Crystal, System, Theory, Remark, Result
oxygen interstitial close to the amorphous Al2O3/amorphous In3GaZn2O8 interface, "1.4 Å into the amorphous Al2O3 from interface 2, bonded to 1 Al + 2 O at charge +2, bonded to 3 Al + 1 In at charge -2, Fermi level at the VBM of amorphous In3GaZn2O8, against O2 molecules", DFT-HSE06, one site in one model; includes a wider rearrangement of the stack; not checked against measurements, formation energy (charge -2) 4.00 eV
"Ge(100)-(2×1), with one SH and one H on each dimer, and every SH on the same side of the row", "reaction S-H* + Ti(NMe2)4 → S-Ti(NMe2)3* + HNMe2 (first ligand exchange), 1.28 nm² cell", HSE06-D3(BJ)//r2SCAN+rVV10, not checked against measurements, "adsorption energy before reaction (negative if bound) -0.84 eV; reaction energy (from the separated reactants to the separated products) -0.98 eV; reaction energy (from the separated reactants to the separated products, at the best site found) -1.29 eV; reaction energy (from the separated reactants to the adsorbed products, before desorption) -1.46 eV; desorption energy of the gaseous product 0.48 eV"
"aminated monoclinic HfO2(001), with 3.8 bridging NH2 and 3.8 bridging OH per nm², after adding 3.8 HF per nm²", "one impact of a neutral 25 eV Ar atom, normal incidence, b(F) = 0.12 Å and b(Hf) = 1.94 Å, with F 0.3 Å above and Hf 0.8 Å below the top, T_s = 0 K, taken at maximum projectile force", PBEsol on r2SCAN geometries, "not checked against measurements; one trajectory, not a mean", potential energy (relative to the slab at rest and the projectile far away) 8.70 eV
the reaction CH3CH(CH3)OH* → CH3CH(CH2)OH* + H* on Ru(0001) precovered with 4.9 C2H5 per nm², 1.02 nm² cell, harmonic transition-state theory on optB88-vdW//rev-vdW-DF2, "the same calculation in rev-vdW-DF2 missed its lab check on clean surfaces' barriers; the layer has a lower arrangement that the search missed; the search may have missed a lower arrangement of the layer; may be too fast, as any rise to the separated fragments isn't counted", log10 of the forward rate constant in s⁻¹ (200 °C) 3.2; log10 of the forward rate constant in s⁻¹ (300 °C) 4.8; log10 of the forward rate constant in s⁻¹ (400 °C) 5.9
WCl5/InP(110) adsorption system with a bare substrate, "non-dissociative adsorption, θ = 0.68 nm⁻²", RPBE-D3//r2SCAN+rVV10, the same calculation in r2SCAN+rVV10 missed its lab check, adsorption energy (negative if bound) -1.76 eV
the product complex of the gas-phase ligand exchange Hf(CH3)I3 + Al(CH3)3 → Hf(CH3)2I2 + Al(CH3)2I, singlet, PW6B95-D3(BJ)//ωB97X-D3(BJ), not checked against measurements, enthalpy at 298 K relative to the separated reactants -69.2 kJ/mol
an extra C atom in amorphous Ti47N33O20, "in one cell, at the most stable site, with nearby atoms Ti 2.07, Ti 2.21, Ti 2.26, Ti 2.27, Ti 2.31, Ti 2.62 Å away, without zero-point energy", DFT-r2SCAN, "not checked against measurements; a site's energy may be too low, if the glass itself settled; a most stable site has a host atom moved to another place, and a lower one may have been missed; a learned potential made the glass", "solution energy at the most stable site (per atom, from diamond) -1.26 eV"
Ga vacancy near the pseudomorphic In0.5Ga0.5As/InP(001) interface, "depth 2.3 Å in In0.5Ga0.5As from interface 1, 4 As nearest neighbours", DFT-r2SCAN, one site in one model; one charge is only metastable; the same calculation in HSE06 missed its lab check, transition level above valence band of In0.5Ga0.5As (-2/-3) 0.42 eV